MgCd2S3 [P3m1] by vdW-DF-cx → electron effective mass 0.17 m_0
Al4P3Sb [Cm], +3.6% shear strain between [010] and [001] by WC → hole effective mass (harmonic mean over directions) 0.277 m_0, strain energy 4.008 meV per atom, tangential stress 1.570 GPa